Hf$_{2}$MoN [Immm, orthorhombic] | PET-OMat-S (machine-learned potential) (remark: without LO-TO splitting) | highest Γ-point phonon frequency: 658 cm-1
MoMnAl [I4mm, tetragonal] | HSE06 hybrid DFT (remark: without LO-TO splitting) | highest Γ-point phonon frequency: 384 cm-1
Au2O3 [Fdd2] | GGA-PBEsol (remark: without LO-TO splitting) | highest Γ-point phonon frequency: 618 cm-1
VRuCoSi$_{3}$ [R3m, rhombohedral], -1% equibiaxial strain in (0001) | SevenNet-0 (machine-learned potential) (remark: without LO-TO splitting) | highest Γ-point phonon frequency: 315 cm-1